First-principles data

## homogeneous gas reaction IrH(PF3)4 + NH2 → Ir(PF3)4 + NH3 (abstraction route)
transition-state theory with Eckart tunneling on ωB97M-V//ωB97X-D3(BJ) results
remark: not checked against measurements; overstated, as the saddle lies below the reactants; strong spin-orbit coupling is left out
log10(k∞/cm³ molecule⁻¹ s⁻¹) at 100 °C: -13.2
log10(k∞/cm³ molecule⁻¹ s⁻¹) at 200 °C: -13.2
log10(k∞/cm³ molecule⁻¹ s⁻¹) at 300 °C: -13.2
log10(k∞/cm³ molecule⁻¹ s⁻¹) at 400 °C: -13.2

## Si2Cl6 adsorbed on Si-terminated NiSi2(111) precovered with 5.2 CO per nm², 1.15 nm² cell
RPBE//rev-vdW-DF2 results
remark: the same calculation in rev-vdW-DF2 missed its lab check on clean surfaces
adsorption energy E_ads (negative = bound): 0.47 eV
weakening of adsorption relative to the clean surface (positive if weaker): 0.09 eV